Calculated properties

At the MS-B86bl level, CoAuCu [P3m1] shows a volume per atom of 13.8 Å^3/atom.

According to PBEsol, BeMgGe2As4 [I-42m] has a volume per atom of 21.9 Å^3/atom.

According to SevenNet-l3i5 (machine-learned potential), MoAl2 [Cmmm] has a volume per atom of 15.2 Å^3/atom.

According to PBEsol, Au3InBi2 [I4/mmm] has a volume per atom of 24.1 Å^3/atom.